First-principles data

When the reaction MoHCp(CO)3(g) + 5 H2O2(g) → Mo(s) + 5 CO2(g) + 3 CO(g) + 8 H2(g) is calculated with optB88-vdW//rev-vdW-DF2 (remark: this method missed its lab check, putting depositions too far uphill), the electronic reaction energy is -10.78 eV, the reaction free energy with each gas at 1 bar (200 °C) is -18.22 eV, the reaction free energy with each gas at 1 bar (300 °C) is -19.44 eV and the reaction free energy with each gas at 1 bar (400 °C) is -20.67 eV. When gaseous NC4H8⁻ (singlet, anion of: the neutral radical of the pyrrolidino ligand) is calculated with ωB97X-D3(BJ), the zero-point energy is 3.089 eV. We ran rev-vdW-DF2 on H2 adsorbed on Rh(111) precovered with 1.3 acac per nm² (1.57 nm² cell, acac: acetylacetonate) (remark: this method missed its lab check on clean surfaces; it may split as it lands; the clean surface's cell may differ in width) and found that its change in adsorption energy from the clean surface (positive if weaker) is 0.01 eV. We ran ωB97M-V without VV10//ωB97X-D3(BJ) on gaseous OsS3 (name: osmium trisulfide) and found that its dipole moment is 0.00 D. We ran r2SCAN meta-GGA on an O atom (bonded to 2 Ga and 1 Zn; 3.22 Å from the defect) at interstitial H (charge -1; as a hydroxyl; nearest metals Ga at 2.4 Å, Zn at 2.7 Å, Ga at 2.9 Å, In at 3.1 Å and In at 3.2 Å) in amorphous multicomponent oxide with In, Ga and Zn cations in a mole ratio of 1:3:2 (remark: such values missed their lab check; a learned potential made the glass; metals trap two of the electrons, and in HSE06 such forms are almost never as stable as charge +1; includes a lasting rearrangement of the glass) and found that its quadrupole coupling C_Q of ¹⁷O is 5.88 MHz and its field-gradient asymmetry η is 0.62. When a Ta atom (in C6H20N4Ta; bonded to 4 N, and to N of the surface) of the adsorbed product of the step N-Ta(NMe2)4* + NH3 → N-Ta(NH2)(NMe2)3* + HNMe2 (earlier: Ta(NMe2)5 binds at N-H and loses NMe2 as HNMe2) on β-Si3N4(0001) surface with 6.0 NH2 and 6.0 NH groups per nm² (adsorbed at an areal density of 0.67/nm²) is calculated with PBEsol ΔSCF on r2SCAN+rVV10 geometries (remark: not checked against measurements; the product may have lower forms; less sure for a transition metal in a compound), the core-level Ta 4f7/2 binding-energy shift (relative to Ta bonded to 5 N in gaseous Ta(NMe2)5) is -0.69 eV. We ran rev-vdW-DF2 on *SiH3OCH(CH2N(CH3)2)(CH3) dissociation to *dmap + *SiH3 on the Si termination of NiSi2(111) (dmap: 1-dimethylamino-2-propoxide) (remark: not checked against measurements) and found that its reaction energy (each species adsorbed separately) is -0.95 eV. We ran rev-vdW-DF2 on H2 adsorbed on Ir(111) precovered with 1.9 acac per nm² (1.61 nm² cell, acac: acetylacetonate) (remark: this method missed its lab check on clean surfaces; an adsorbed state may be short-lived) and found that its adsorption energy (negative if bound) is -0.10 eV. When Cl_i defect in amorphous In-Zn oxide, cation ratio In:Zn = 1:3 (where at charge -1 it settles as chloride, Cl forming a 2.49 Å bond to Zn and a 2.83 Å bond to In, Fermi level at the bottom of the conduction band, ½Cl2 as the reference state) is calculated with HSE06 (relaxed in HSE06) (remark: a learned potential made the glass; not checked against measurements; one site in one model), the formation energy (charge -1) is -0.57 eV. We ran ωB97M-V/C-PCM//B3LYP-D4 on aqueous-phase Si–N bond scission by HF + H3O⁺ in the SiCN model cluster Si(CH2SiH3)(OH)2-NHSiH3 (with 3 extra water molecules treated explicitly, 1 mol L⁻¹ preassembled etchant, via an associative pathway) (remark: this method missed its lab check) and found that its Gibbs energy of the reactant complex relative to the separated reactants (25 °C) is 16.3 kJ/mol, its Gibbs energy of the first transition state relative to the separated reactants (Si-F forms, 25 °C) is 16.9 kJ/mol, its Gibbs energy of the intermediate relative to the separated reactants (adduct, 25 °C) is 0.9 kJ/mol, its Gibbs energy of the second transition state relative to the separated reactants (Si-N breaks, 25 °C) is -6.4 kJ/mol and its Gibbs energy of the product complex relative to the separated reactants (25 °C) is -83.9 kJ/mol. We ran scalar-relativistic r2SCAN on an isolated neutral Ga–Br atom pair (lowest-energy electronic state found) and found that its highest occupied orbital energy (2 Å apart) is -6.04 eV. We ran harmonic transition-state theory on RPBE//rev-vdW-DF2 on the reaction ScCp2Cl* + H* → ScCpCl* + CpH* on Al/Sc-terminated Al3Sc(111) (remark: DFT didn't follow the whole path; an earlier saddle may be higher) and found that its log10 of the forward rate constant in s⁻¹ (200 °C, per site at unit coverages) is 0.4, its log10 of the forward rate constant in s⁻¹ (300 °C, per site at unit coverages) is 2.5, its log10 of the forward rate constant in s⁻¹ (400 °C, per site at unit coverages) is 4.0 and its log10 of the backward rate constant in s⁻¹ (300 °C, per site at unit coverages) is 6.1. We ran DFT-LDA on wurtzite Zn0.67Mg0.33O with S on 2.08% of the anion sites (stress-free, one quasi-random Zn32Mg16O47S cell, single domain) (remark: the same calculation in r2SCAN+rVV10 missed its lab check) and found that its piezoelectric constant d33 is 15.0 pm/V, its piezoelectric constant d31 is -7.0 pm/V, its piezoelectric constant d15 is -11.7 pm/V and its piezoelectric constant d33,f of a clamped film (along c) is 7.25 pm/V. We ran r2SCAN + Kubo-Greenwood on PBEsol geometries on chemical (antisite) disorder in CaAl2 in #227 (direction-averaged, atomic motion neglected, long-range order 0.01, ordered limit 1, random limit 0) (remark: not checked against measurements; the lattice partly rebuilt itself on relaxing; a cell changed shape, which a film might not allow) and found that its residual resistivity is 172 μΩ cm. We ran ωB97M-V//ωB97X-D3(BJ) on gaseous RuH2Cl⁺ (quintet, rearranged, cation of: chlorodihydridoruthenium) (remark: the singlet is spin-contaminated, so the true gap may differ much; a ground state's spin is unsure) and found that its electronic energy of the singlet relative to the quintet is 0.47 eV. We ran RPBE on an isolated Mo adatom on Co(0001) with 25% Ni in the top layer (remark: functionals disagree on its spin; the added element's arrangement is assumed) and found that its distance to the nearest Co atom (at its lowest site) is 2.23 Å, its height above the clean surface's outermost atom (at its lowest site) is 1.58 Å, its Bader charge (at its lowest site) is 0.37 e and its magnitude of its Hirshfeld spin moment (at its lowest site) is 1.06 μB. When random vacancies on the Zr sublattice of zirconium nitride in #225 (concentration 12% on the zirconium sublattice, 5.8 per 100 sites overall, frozen ions, orientationally averaged) is calculated with LDA + Kubo-Greenwood on PBEsol geometries (remark: not checked against measurements), the residual resistivity is 63.4 μΩ cm and the residual resistivity per defect concentration is 11 μΩ cm per % of sites. We ran rev-vdW-DF2 on an antiparallel bilayer of boron phosphide on WS2 in AbA Ac stacking (stacking order: bottom → top, anions: uppercase, in-plane lattices: strained to match) (remark: not checked against measurements) and found that its electrostatic potential step (vacuum above minus below) is 109.9 mV. We ran r2SCAN meta-GGA on an O atom (bonded to 3 In and 1 Zn; to 2 In and 1 Zn without the defect; 2.45 Å from the defect) at an O vacancy (charge +2; the missing O was bonded to 3 In and 1 Zn; nearest metals In at 2.4 Å, Zn at 2.5 Å, In at 2.6 Å, In at 2.6 Å and In at 3.4 Å) in amorphous multicomponent oxide with In, Ga and Zn cations in a mole ratio of 2:1:1 (remark: not checked against measurements; a learned potential made the glass; without the cell's charged background, about 0.2 eV higher per unit of positive charge; with the core hole its sign may differ) and found that its initial-state O 1s binding-energy shift (relative to its element's mean in the defect-free film) is 0.25 eV and its initial-state O 1s binding-energy shift (relative to the same atom without the defect) is 0.27 eV. We ran PBE0-D3(BJ)//ωB97X-D3(BJ) on the gas-phase dissociative ionization e⁻ + MoCl3(OiPr) → MoCl3⁺ + OiPr + 2 e⁻ (remark: not checked against measurements) and found that its thermochemical threshold energy at 0 K is 12.31 eV. We ran r2SCAN+rVV10 on the reaction O-SiH(NMe2)2* + H → O-SiH(NMe2)(NMeCH2)* + H2 (hydrogen abstraction by a radical; following O-H* + SiH(NMe2)3 → O-SiH(NMe2)2* + HNMe2; the grafted Si is bonded to one O of the surface) on silanol-terminated SiO2(101) in the α-cristobalite structure, αOH = 4.9 OH/nm² (single silanols only) (in-plane supercell area 1.63 nm²) (remark: not checked against measurements) and found that its activation barrier (from the adsorbed state) is 0.06 eV, its transition-state energy (relative to the separated reactants) is 0.01 eV, its reverse barrier (from the adsorbed products) is 0.50 eV and its overall barrier (largest rise from any state to a later one, desorption included) is 0.06 eV. We ran RPBE//rev-vdW-DF2 on HN(CH3)2* → N(CH3)2* + H* on the Si-terminated tetragonal MoSi2(112) surface (remark: not checked against measurements) and found that its reaction energy (each species adsorbed separately) is -0.46 eV. We ran RPBE//rev-vdW-DF2 on the surface reaction CHC(CH)NCH_ads → CHCCH_ads + HCN_ads on CoSi2(111), Si termination (remark: not checked against measurements) and found that its reaction energy (each species adsorbed separately) is 0.16 eV. When an O atom (bonded to 2 Al at 1.83 to 1.89 Å and 1 La at 2.39 Å; bonded to the added La; 4.2 Å into the amorphous Al2O3 from the electrode's outer plane) at La on Al's site (3.6 Å into the amorphous Al2O3 from the electrode's outer plane) in a stack of amorphous Al2O3 layer between (001)-oriented TiN electrodes with an additional 5.2 oxygen atoms per square nanometre is calculated with LAK ΔSCF on r2SCAN geometries (remark: atoms' shifts narrowly missed their lab check; one small model of the interface; the stack has a lower, rebuilt form; includes a wider rearrangement of the stack; atoms move off their sites), the core-level O 1s binding-energy shift (relative to the same atom without the defect) is -0.22 eV. When a Ga atom (bonded to 4 O; 2.78 Å from the defect) at an O vacancy (charge +2; the missing O was bonded to 3 In and 1 Ga; nearest metals In at 2.0 Å, In at 2.2 Å, Ga at 2.8 Å, In at 2.8 Å and In at 3.5 Å) in a-InGaZnO4 (cooling rate 270 K/ps) is calculated with LAK on r2SCAN geometries (remark: such values missed their lab check; a learned potential made the glass; the structure isn't a minimum in HSE06; includes a lasting rearrangement of the glass), the quadrupole coupling C_Q of ⁷¹Ga is 21.2 MHz. When an Os_i center in diamond cubic silicon (most favourable atomic arrangement for each defect charge) is calculated with r2SCAN meta-GGA, the lowest principal value of the elastic dipole (positive if it expands the crystal) (charge +1, Fermi level at the valence band top) is 0.2 eV, the middle principal value of the elastic dipole (positive if it expands the crystal) (charge +1, Fermi level at the valence band top) is 0.2 eV and the highest principal value of the elastic dipole (positive if it expands the crystal) (charge +1, Fermi level at the valence band top) is 2.6 eV. When dissociative electron attachment to gas-phase WCl5(NH2) forming NH2⁻ and WCl5 is calculated with ωB97M-V//ωB97X-D3(BJ) (remark: not checked against measurements), the thermochemical threshold energy at 0 K is 1.42 eV. We ran ωB97M-V/SMD//B3LYP-D4 with no outer waters on the aqueous conversion of [VO2Cl2]⁻ (tetrahedral, singlet) to [VO2Cl2(H2O)2]⁻ (octahedral, singlet) (reaction balanced with liquid water) (remark: not checked against measurements) and found that its standard Gibbs energy change at 25 °C is 33.2 kJ/mol. We ran r2SCAN + a Boltzmann size-effect model on C14 Ru2Sc ((10-11) surface orientation, [-12-10] transport direction, no grain boundaries, purely diffuse surface scattering) (remark: not checked against measurements; its bulk resistivity comes from a calculation that missed its lab check) and found that its square-wire resistivity at 295 K (5 nm wide) is 100 μΩ cm, its square-wire resistivity at 295 K (10 nm wide) is 86.8 μΩ cm and its square-wire resistivity at 295 K (20 nm wide) is 80.3 μΩ cm. When an S atom (in CH3O2S; bonded to 2 O and C) of reacted MeSO3H (split into CH3O2S (on Ti) and OH (on Ti)) on bare, unpassivated (100) TiN (adsorbed at an areal density of 0.86/nm²) is calculated with RPBE ΔSCF on r2SCAN+rVV10 geometries (remark: not checked against measurements; other products may be lower), the core-level S 2p3/2 binding-energy shift (relative to S bonded to 3 O and C in gaseous MeSO3H, after adding the adsorbate-free surface's work function) is -5.10 eV. We ran DD-PBE0 on r2SCAN geometries on an extra K atom in phosphosilicate glass with one P to eight Si (charge +1, mean over cells) (remark: not checked against measurements; the glass is a bond-switching model) and found that its barrier to migrate 10 Å from its lowest site is 1.11 eV. When pyridine adsorbed on amorphous Al2O3 with 7.2 F per nm² (coverage 0.90 per nm², intact) is calculated with r2SCAN+rVV10 (remark: one small patch, and a learned potential made the glass; the surface is metastable, as it has a lower form), the net Bader charge on the adsorbate is 0.06 e and the vacuum level shift on adsorption is -1.62 eV.